According to rev-vdW-DF2, the reaction Ir(C2H4)2(Cp)* → Ir(C2H4)2* + (Cp)* on Ir(111) precovered with 3.7 NH per nm² (1.61 nm² cell) (remark: this method missed its lab check on clean surfaces' barriers; the layer has a lower arrangement that the search missed; the search may have missed a lower arrangement of the layer; a lower path, on which other bonds change too, may exist; the clean surface's value is doubtful; the saddle is mainly another motion than the bond's breaking; it binds differently on the clean surface) has an energy of the transition state less that on the clean surface, both relative to the gas of 1.25 eV.
At the optB88-vdW//rev-vdW-DF2 level, the surface reaction CH₃CH₂OH* → CH₂CH₂OH* + H* over Ru(0001) at a Me-amd coverage of 3.1 per nm² (1.59 nm² cell, Me-amd: N,N'-dimethylacetamidinate) (remark: the same calculation in rev-vdW-DF2 missed its lab check on clean surfaces' barriers; it binds differently on the clean surface; the clean surface's cell may differ in width) shows an energy of the transition state less that on the clean surface, both relative to the gas of 0.83 eV.